{"formula": "[Ni(C2H6O7P2)(H2O)4](aq)", "case": "octahedral, triplet, ligand bound by 2 phosphoryl O, protonated at alcohol O and phosphoryl O ×2; ligand, in any protonation state: 1-hydroxyethane-1,1-diphosphonate", "xc": "B3LYP-D4/C-PCM with 12 explicit outer waters", "Ni–O(ligand phosphoryl) bond distance (mean) [Å]": 2.087, "average Ni–OH₂ bond length [Å]": 2.107, "number of solute–outer water hydrogen bonds with the solute as donor": 7, "no. of H-bonds accepted from outer H₂O": 7}
{"formula": "monocation [Ni(C2H7O7P2)(H2O)5]⁺ in water solution", "case": "octahedral, triplet, ligand bound by 1 phosphoryl O, protonated at alcohol O and phosphoryl O ×3; ligand, in any protonation state: 1-hydroxyethane-1,1-diphosphonate", "xc": "B3LYP-D4/C-PCM with 12 explicit outer waters", "Ni–O(ligand phosphoryl) bond distance (mean) [Å]": 2.035, "average Ni–OH₂ bond length [Å]": 2.107, "number of solute–outer water hydrogen bonds with the solute as donor": 11, "no. of H-bonds accepted from outer H₂O": 7}